Simulation summary

Calculations on the protonolysis reaction HfH3(CH3O)(g) + H2(g) → HfH4(g) + CH3OH(g) with ωB97X-D3(BJ) yield a newly formed Hf–H bond distance in product 1 of 1.85 Å, a Hf–H Mayer bond order in the first product (new bond) of 0.96, a Hirshfeld stockholder charge on the first product's hafnium atom of 0.76 e, a H-O bond length in the second product (bond formed by the reaction) of 0.96 Å and a H-O Mayer BO (bond formed, product 2) of 0.98.